First-principles data

amorphous SiO2 after drying, with 1.4 free OH/nm² and exposed, strained Si centers, C atom (in C4H8O; bonded to H, O and C, and to O of the surface) of reacted butanal (inserted into a surface Si-O bond), coverage 0.69 × 10¹⁴ cm⁻² / PBEsol ΔSCF on r²SCAN+rVV10 geometries (remark: not checked against measurements; one small patch, and a learned potential made the glass; the surface is metastable, as it has a lower form; other products may be lower) / core-level C 1s binding-energy shift (relative to C bonded to H, O and C in gaseous butanal) 0.24 eV